We ran r2SCAN on MgPd15Bi4 (P4/mmm) and found that its mean Mg Bader volume is 5.6 Å3, its mean Pd Bader volume is 17.1 Å3 and its mean Bi Bader volume is 18.6 Å3.
We ran r²SCAN+rVV10 on AgTl$_2$NaI$_4$ (P2/m) and found that its mean Na Bader volume is 10.0 Å3, its mean Tl Bader volume is 33.1 Å3, its mean Ag Bader volume is 21.9 Å3 and its mean I Bader volume is 46.4 Å3.